RbNbF₃ (Pm-3m) was studied in r2SCAN (remark: doubtful: a missing or small moment may come from starting with too little spin, or none), where its density of electronic states g(E) within roughly 0.4 eV on either side of the Fermi level equals 0.967 states/eV per atom.
Within LDA, Fe₅Ga (C2/m) (under uniaxial strain of +2.4% in the [010] direction) is found to have a density of electronic states g(E) within roughly 0.2 eV on either side of the Fermi level of 0.614 states/eV per atom, a near-EF spin polarization of 0.76 % and a largest local spin magnetic moment μ_spin of 2.325 μB.
Within r²SCAN+D3(BJ), SiGe5P6 (Cm) is found to have a density of electronic states g(E) within roughly 0.4 eV on either side of the Fermi level of 0.037 states/eV per atom.
TiPd5Zn (P4/mmm) was studied in PBEsol, where its incompressibility equals 164 GPa.